Boltzmann equation in PET-MAD, on a structure that the potential relaxed and DFT didn't, with S's mass set to 24 run on HgCdZnS3 in Imm2, temperature: 300, mass of: S, mass: 24.0 finished: mean phonon thermal conductivity at 300 K from ML-potential Boltzmann transport with mass substitution on one element = 1.54 W m⁻¹ K⁻¹, phonon thermal conductivity κph in the best heat-conducting direction at 300 K with the mass of one atomic species altered (Boltzmann transport, machine learning interatomic potential) = 2.08 W m⁻¹ K⁻¹, smallest eigenvalue of κ_lat (MLIP, phonon BTE, T = 300 K, one element's mass altered) = 0.61 W m⁻¹ K⁻¹, κL,max/κL,min at 300 K with the mass of one element altered (MLIP, BTE) = 3.41, average κL at 300 K without isotope scattering (MLIP, BTE, one element's mass altered) = 1.58 W m⁻¹ K⁻¹, average fractional linewidth Γ/ω at T = 300 K from the ML-potential phonon BTE with a fictitious mass for one atomic species = 3.71 %